Task: estimate the GGA-PBE result for monoclinic PtV2P2Br2 [C2/m].
Answer: density of states within about 0.2 eV of the Fermi level 0.528 states/eV per atom

Task: estimate the GGA-PBEsol result for monoclinic Ir2PtNiSi4 [Pm] (-1% isotropic strain within the (100) plane).
Answer: density of states within about 0.2 eV of the Fermi level 0.239 states/eV per atom, energy relative to the unstrained cell 3.390 meV/atom and mean in-plane stress, positive in tension -3.816 GPa

Task: estimate the revTPSS result for orthorhombic NbRhCoAg [Pmmm] (+3% isotropic strain within the (001) plane).
Answer: density of states within about 0.2 eV of the Fermi level 0.296 states/eV per atom and mean Fermi velocity 3.581 10⁵ m/s

Task: estimate the GGA-PBEsol result for trigonal TaWMo3P5 [P3m1] (biaxially strained by -2.4% in the (10-10) plane, cell otherwise fixed).
Answer: density of states within about 0.2 eV of the Fermi level 0.378 states/eV per atom, energy relative to the unstrained cell 33.92 meV/atom and mean in-plane stress, positive in tension -16.27 GPa

Q: What does GGA-PBEsol give for trigonal Sr2In2SnPb [P3m1] (in the Sr2In2GaPb lattice)?
A: The density of states within about 0.2 eV of the Fermi level is 0.313 states/eV per atom.

Task: estimate the GGA-PBE result for hexagonal WNbS4 [P-6m2] (+1% isotropic strain within the (0001) plane).
Answer: density of states within about 0.2 eV of the Fermi level 0.427 states/eV per atom

Q: What does r²SCAN give for trigonal HfTaMoC3 [P3m1] (sheared by +1.5% between the [1-100] and [11-20] axes)?
A: The density of states within about 0.2 eV of the Fermi level is 0.387 states/eV per atom, the energy relative to the unstrained cell is 1.622 meV/atom and the shear stress is 3.040 GPa.

Q: What does LDA give for a two-dimensional (2D) nanosheet of SnMoS2Se2 (remark: doubtful)?
A: The density of states within about 0.2 eV of the Fermi level is 0.413 states/eV per atom.

Task: estimate the GGA-PBE result for tetragonal TaMoN [I-4m2] (remark: doubtful).
Answer: density of states within about 0.2 eV of the Fermi level 0.278 states/eV per atom

Task: estimate the r²SCAN result for monoclinic GeSi4C5 [Cm] (+1.5% isotropic strain within the (100) plane).
Answer: density of states within about 0.2 eV of the Fermi level 0.082 states/eV per atom, energy relative to the unstrained cell 4.640 meV/atom and mean in-plane stress, positive in tension 4.683 GPa

Q: What does vdW-DF-cx give for trigonal AgCu2In [P3m1] (remark: doubtful)?
A: The density of states within about 0.2 eV of the Fermi level is 0.278 states/eV per atom.

Q: What does GGA-PBE give for AuCuCd2Pb2 [F222] (-3% uniaxial strain along [001])?
A: The density of states within about 0.2 eV of the Fermi level is 0.357 states/eV per atom and the energy relative to the unstrained cell is 2.655 meV/atom.

Q: What does GGA-PBE give for a two-dimensional (2D) nanosheet of titanium diselenide (TiSe2) (in the GeSe2 lattice)?
A: The density of states within about 0.2 eV of the Fermi level is 0.231 states/eV per atom.

Task: estimate the LDA result for YSi2 [P6/mmm] (on the lattice of YGa2).
Answer: density of states within about 0.2 eV of the Fermi level 0.587 states/eV per atom and mean Fermi velocity 7.021 10⁵ m/s

Q: What does revPBE give for 3R-niobium disulfide [R3m]?
A: The density of states within about 0.2 eV of the Fermi level is 0.860 states/eV per atom and the mean Fermi velocity is 2.482 10⁵ m/s.

Task: estimate the AM05 result for orthorhombic Ru5Ni3 [Pmm2].
Answer: density of states within about 0.2 eV of the Fermi level 1.210 states/eV per atom

Q: What does LDA give for tetragonal Sr2SnNbO6 [P4/mmm]?
A: The density of states within about 0.2 eV of the Fermi level is 0.405 states/eV per atom.

Q: What does r²SCAN give for hexagonal zinc germanium nitride (ZnGeN2) [P-6m2] (in the ZnSiN2 lattice)?
A: The density of states within about 0.2 eV of the Fermi level is 0.263 states/eV per atom and the mean Fermi velocity is 4.400 10⁵ m/s.

Task: estimate the GGA-PBEsol result for Ti2Nb3CN4 [Immm] (-1.2% biaxial strain in the (010) plane).
Answer: density of states within about 0.2 eV of the Fermi level 0.418 states/eV per atom and mean in-plane stress, positive in tension -10.00 GPa

Task: estimate the GGA-PBEsol result for orthorhombic MnFeNi2 [Pmmm] (sheared by +3.6% between the [010] and [001] axes) (remark: not the ground state).
Answer: density of states within about 0.2 eV of the Fermi level 1.252 states/eV per atom, mean Fermi velocity 2.230 10⁵ m/s, spin polarisation near the Fermi level 38.36 %, largest spin moment on one atom 2.277 μB, energy relative to the unstrained cell 6.406 meV/atom and shear stress 5.356 GPa

Task: estimate the rSCAN result for orthorhombic TaMoW2 [Pmmm].
Answer: density of states within about 0.2 eV of the Fermi level 0.384 states/eV per atom and mean Fermi velocity 7.681 10⁵ m/s

Task: estimate the GGA-PBEsol result for cubic TiRuCoNi [F-43m].
Answer: density of states within about 0.2 eV of the Fermi level 0.845 states/eV per atom, mean Fermi velocity 1.561 10⁵ m/s, spin polarisation near the Fermi level -65.47 % and largest spin moment on one atom 1.851 μB

Task: estimate the GGA-PBEsol result for body-centered cubic silver.
Answer: density of states within about 0.2 eV of the Fermi level 0.279 states/eV per atom and mean Fermi velocity 13.77 10⁵ m/s

Task: estimate the LDA result for cubic indium bismuthide (InBi) [F-43m] (remark: doubtful).
Answer: density of states within about 0.2 eV of the Fermi level 0.095 states/eV per atom